crystal & symmetry & case & functional & remark & cell spin magnetic moment [μ_B] & largest local magnetic moment (spin contribution) [μ_B] \\
\hline
4H-Ge & - & neutral vacancy (site 1 of 2), 32-atom host supercell & r2SCAN meta-GGA & doubtful & 0.110 & 0.018 \\
GaAlAs₂ & P3m1 & neutral vacancy on the As sublattice (site 5 of 6), 36-atom host supercell & DFT (PBE) & doubtful & 0.500 & 0.044 \\
Ba₂ZrTiO₆ & Fm3̄m & Ta-on-Zr substitution, 1 of 4 replaced & DFT (PBE) & doubtful & 0.330 & 0.116 \\
CaMnF₄ & I4/mcm & Ba-on-Ca substitution, 1 of 4 replaced & revPBE & - & 20 & 4.669 \\